{"compound": "α-cristobalite SiO2(101) with 4.9 single silanols per nm²", "system": "band of the symmetric Ru-C stretch of CH bonded to two C and Ru (one mode per cell) at the reacting site after the step O-H* + RuCp2 → O-Ru(C5H5)* + CpH, 1.6 nm² cell", "method": "DFT-PBEsol", "remark": "not checked against measurements; the product may have lower forms; less sure, as it couples to atoms that were held; rough, from few k-points", "integrated IR absorption intensity per cell, summed over both in-plane polarisations [km/mol]": 8.2}
{"compound": "H-terminated Si(110) (apart from the reaction site)", "system": "band of the umbrella of SiH3 bonded to Si (one mode per cell) at the reacting site before the step SiH3* → SiH* + H2(g) (at two bonded surface atoms (Si-SiH3 and Si-H)), in-plane cell area of 1.3 nm²", "method": "DFT-PBEsol", "remark": "not checked against measurements; rough, from few k-points", "integrated IR absorption intensity per cell, summed over both in-plane polarisations [km/mol]": 160}